Calculated properties

PBEsol gives the band of the Si-O stretch of OH bonded to In and Si (one mode per cell) at the reacting site after the step O-SiMe3* + InMe3 → O-InMe2* + SiMe4 (earlier: SiMe3(NMe2) binds at O-H and loses NMe2 as HNMe2) on hydroxylated α-cristobalite SiO2(101) (single silanols, 4.9 OH/nm²) (cell covering 1.6 square nanometres) (remark: not checked against measurements; another conformer than in r2SCAN+rVV10; the product may have lower forms; rough, from few k-points) an in-plane infrared intensity Ix + Iy per cell of 200 km/mol.
rev-vdW-DF2 gives the band of the rock of CH3 bonded to Si (the 3rd highest in wavenumber of 3 such; one mode per cell) at the reacting site after the step Si-H* + SiMe3(NMe2) → Si-SiMe3* + HNMe2 on Si(100)-(2×1), with one H on each dimer atom (1.2 nm² cell) (remark: not checked against measurements; the product may have lower forms) an IR intensity per cell with the field normal to the surface of 0.0 km/mol.
PBEsol gives the band of the Mo-N stretch of N bonded to Mo and Si (mixed with the Si-N stretch of N bonded to Mo and Si; twist of NH2 bonded to two Si; one mode per cell) at the reacting site before the step N-MoF5* + N2H4 → N-MoF4(NHNH2)* + HF (earlier: MoF6 binds at N-H and loses F as HF; one surface proton had also moved) on β-Si3N4(0001) with 6.0 NH2 and 6.0 NH per nm² (1.5 nm² cell) (remark: not checked against measurements) an IR intensity per cell with the field normal to the surface of 220 km/mol.